{"compound": "IrSbP", "space_group": "Pbca", "method": "r2SCAN", "magnetization M [μB/atom]": 0.0}
{"compound": "MgAu2S2", "space_group": "I-42d", "method": "r²SCAN+rVV10", "magnetization M [μB/atom]": 0.0}
{"compound": "Fe3In5O12", "space_group": "P-6m2", "method": "r2SCAN", "magnetization M [μB/atom]": 0.0}
{"compound": "W4MoSi", "space_group": "P4/nmm", "method": "r2SCAN", "magnetization M [μB/atom]": 0.0}